DFT-HSE06 predicts that MoTa2Rb2TeO12 (space group C2) has a cell volume per atom of 15 Å3/atom. DFT-r2SCAN predicts that Th2SnS5 (space group Pnma) has a cell volume per atom of 23 Å3/atom. DFT-r2SCAN gives ZnCo2Mo (space group Fm-3m) a cell volume per atom of 12 Å3/atom. DFT-r2SCAN gives Hf4CN (space group R-3m) a cell volume per atom of 16 Å3/atom.